First-principles data

Rh5Cu (space group C2/m), (110) surface, 13.6 Å film | HSE06 | density of states within about 0.2 eV of the Fermi level 0.942 states/eV per atom
(100)-oriented Y2PdGe2 surface (space group P4/mbm, tetragonal), 10.1 Å film | r2SCAN | density of states within about 0.2 eV of the Fermi level 0.540 states/eV per atom